## MgS/MgSe on MgS0.5Se0.5(001)
HSE06 with spin–orbit coupling results
Ec(MgSe) - Ec(MgS): -0.129 eV
Ev(MgS) - Ev(MgSe): -0.692 eV
calculated band gap of MgS: 4.36 eV
calculated band gap of MgSe: 3.54 eV

## CaS (100) on a tetragonal PbTiO₃ (100) substrate
r²SCAN+rVV10 results
ideal work of separation (W_sep): 1.74 J m⁻²
shortest distance across the interface: 2.43 Å
potential step due to the interface dipole: 0.323 eV

## HfCuSiAs (P4/nmm), (103) surface
r2SCAN meta-GGA results
surface energy per unit area: 1.48 J m⁻²

## R-3m Ba3P2O8(0001) on Cm ScAl3N4(010) [wurtzite (11-20)]
r²SCAN+rVV10 with HSE06 band edges results
Ev(Ba₃P₂O₈) - Ev(ScAl₃N₄): -1.38 eV
Ec(Ba₃P₂O₈) - Ec(ScAl₃N₄): 0.638 eV

## BaZrO₃ (110) on a MgTe₂ (110) substrate
r²SCAN+rVV10 results
ideal work of separation (W_sep): 0.980 J m⁻²
shortest distance across the interface: 1.90 Å
potential step due to the interface dipole: -0.517 eV

## Na (100) on a ZrIr₃ (100) substrate
r²SCAN+rVV10 results
ideal work of separation (W_sep): 1.80 J m⁻²
shortest distance across the interface: 2.80 Å
CPD: -2.49 eV

## SrTe (100) covered by MoB₂ (10-11)
r²SCAN+rVV10 with HSE06 band edges results
remark: this method failed a lab check: a barrier's change between two metals on one substrate
n-SBH: 0.474 eV
p-SBH: 1.72 eV

## Sn (100)–ML α-In₂Se₃ (tetrahedral In down) interface
r²SCAN+rVV10 with HSE06 band edges results
remark: this method failed a lab check: a barrier's change between two contacts, against spectra
n-SBH: 0.269 eV
p-SBH: 1.27 eV

## 1L-MgBr₂/1L-BiClTe
r²SCAN+rVV10 with HSE06 band edges results
remark: this method failed a lab check: barrier for holes
Ev(BiClTe) - Ev(MgBr₂): 2.11 eV

## interface between Au (111) and antifluorite-structured Li₂O (111)
r²SCAN+rVV10 results
interfacial separation: 2.51 Å

## 1L-CdBr₂/1L-HfNI
r²SCAN+rVV10 with HSE06 band edges results
Ec(CdBr₂) - Ec(HfNI): 0.304 eV

## AgGaS₂ (101) covered by Cu (111)
r²SCAN+rVV10 with HSE06 band edges results
remark: this method failed a lab check: a barrier's change between two metals on one substrate
n-SBH: 0.729 eV
p-SBH: 1.54 eV

## TaB (001) on a Ba₃SnO (110) substrate, fit 2
r²SCAN+rVV10 results
ideal work of separation (W_sep): 1.30 J m⁻²
shortest distance across the interface: 2.65 Å
CPD: 2.03 eV

## Pbca HfO2(010) on I41/a BaMoO4(101)
r²SCAN+rVV10 results
ideal work of separation (W_sep): 1.03 J m⁻²
shortest distance across the interface: 2.14 Å
potential step due to the interface dipole: 3.11 eV

## HfS₂ (0001) on a tetragonal ZrO₂ (101) substrate
r²SCAN+rVV10 results
ideal work of separation (W_sep): 0.440 J m⁻²
shortest distance across the interface: 3.12 Å
potential step due to the interface dipole: -0.627 eV

## NbRuSb (100) on a SnSe (010) (Cmcm) substrate
r²SCAN+rVV10 results
ideal work of separation (W_sep): 1.49 J m⁻²
shortest distance across the interface: 2.50 Å
potential step due to the interface dipole: -0.0916 eV

## 1L-PbI₂/1L-MoSeTe
r²SCAN+rVV10 with HSE06 band edges results
Ec(PbI₂) - Ec(MoSeTe): -0.849 eV

## Ag (110) on a LaFeO₃ (100) substrate
r²SCAN+rVV10 results
remark: this method failed a lab check: work of separation
ideal work of separation (W_sep): 1.02 J m⁻²

## La₂O₂Se (01-11) covered by Nd (0001)
r²SCAN+rVV10 with HSE06 band edges results
remark: this method failed a lab check: a barrier's change between two metals on one substrate; 4f levels left out
n-SBH: 0.509 eV
p-SBH: 2.75 eV

## rhombohedral MoS₂ (0001) on a cubic ZrO₂ (111) substrate
r²SCAN+rVV10 results
ideal work of separation (W_sep): 0.355 J m⁻²
shortest distance across the interface: 3.05 Å
potential step due to the interface dipole: 0.0778 eV

## 1L-WSi₂N₄/1L-Mo₀.₂₅W₀.₇₅S₂
r²SCAN+rVV10 with HSE06 band edges results
remark: this method failed a lab check: barrier for holes
Ev(Mo₀.₂₅W₀.₇₅S₂) - Ev(WSi₂N₄): -0.284 eV

## 1L-ScOBr/1L-GaS
r²SCAN+rVV10 results
interface binding energy: 10.5 meV Å⁻²
interlayer spacing: 3.50 Å
interface dipole barrier: -0.0274 eV

## TiS₂–ML phosphorene interface
r²SCAN+rVV10 with HSE06 band edges results
remark: this method failed a lab check: a barrier's change between two contacts, against spectra
n-SBH: 1.30 eV
p-SBH: 0.222 eV

## RbCaF₃ (110) on a Ge (110) substrate, fit 2
r²SCAN+rVV10 results
ideal work of separation (W_sep): 0.699 J m⁻²
shortest distance across the interface: 1.90 Å
potential step due to the interface dipole: -1.52 eV

## Pt (110) on a LaRh (010) substrate
r²SCAN+rVV10 results
ideal work of separation (W_sep): 4.11 J m⁻²
shortest distance across the interface: 2.75 Å
CPD: 2.58 eV

## P3121 BaZnO2(0001) on Fd-3m ZnGa2O4(111)
r²SCAN+rVV10 with HSE06 band edges results
Ev(BaZnO₂) - Ev(ZnGa₂O₄): 1.37 eV
Ec(BaZnO₂) - Ec(ZnGa₂O₄): 0.927 eV

## LaS (100) on a MgMoN₂ (0001) substrate, fit 3
r²SCAN+rVV10 results
shortest distance across the interface: 2.38 Å
potential step due to the interface dipole: -1.31 eV

## NdSF (001) on a hexagonal MoS₂ (0001) substrate, fit 2
r²SCAN+rVV10 results
ideal work of separation (W_sep): 0.298 J m⁻²
shortest distance across the interface: 3.45 Å
potential step due to the interface dipole: -0.104 eV

## BiScO3/Sr0.5Ca0.5TiO3 on AgNbO3(001)
a dielectric-dependent hybrid with spin–orbit coupling results
remark: this method failed a lab check: barrier for electrons
Ec(Sr₀.₅Ca₀.₅TiO₃) - Ec(BiScO₃): -0.743 eV

## NbFeSb (110) on a ferroelectric orthorhombic ZrO₂ (110) substrate
r²SCAN+rVV10 results
ideal work of separation (W_sep): 1.74 J m⁻²
shortest distance across the interface: 1.93 Å
potential step due to the interface dipole: 1.17 eV

## Bi₂O₂Te (103) covered by Nb₃Si₂ (110)
r²SCAN+rVV10 with HSE06 band edges results
remark: this method failed a lab check: a barrier's change between two metals on one substrate
p-SBH: 0.698 eV

## NbB₂ (0001) on a cubic TaN (100) substrate, fit 2
r²SCAN+rVV10 results
ideal work of separation (W_sep): 3.67 J m⁻²
shortest distance across the interface: 2.21 Å
CPD: 3.28 eV